DFT results

| compound | case | functional | result |
|---|---|---|---|
| [VO$_{2}$(C$_{2}$H$_{4}$NO$_{2}$)(OH)]⁻ dissolved in water | distorted trigonal bipyramidal, singlet, ligand bound by 1 amine N and 1 carboxyl O; ligand, in any protonation state: glycinate | B3LYP-D4/C-PCM with no outer waters | distance from the V center to the coordinated carboxyl oxygen 2.042 Å; V-N(amino) bond length 2.183 Å; d(V–O$_{oxo}$) 1.630 Å; V–O(hydroxo) bond length 1.870 Å |
| [VO$_{2}$(C$_{2}$H$_{4}$O$_{2}$)(H$_{2}$O)$_{3}$]⁺ in aqueous solution | distorted octahedral, singlet, ligand bound by 1 carboxyl O, protonated at carboxyl O; ligand, in any protonation state: acetate | B3LYP-D4/C-PCM with no outer waters | distance from the V center to the coordinated carboxyl oxygen 2.263 Å; shortest bond length from V to oxo 1.595 Å; longest bond length from V to oxo 1.622 Å; length of the shortest V–OH₂ bond 2.050 Å; longest V–water bond distance 2.203 Å |